DFT results

LiAlS2 (P3m1), +3% biaxial strain in the (0001) plane / GW (G0W0@PBE) / calculated electronic band gap 3.0 eV
BaVSe$_{3}$ (P6$_{3}$/mmc), spin-unpolarized / revTPSS / calculated electronic band gap 0.0 eV